Simulation summary

1. orthorhombic Gd3Si7 (Cmmm, orthorhombic): DFT-r2SCAN formation energy -0.3 eV/atom
2. Y3NiZn2Al3 (P-62m): LAK (remark: doubtful: it includes the strain energy of another functional's geometry) formation energy -0.5 eV/atom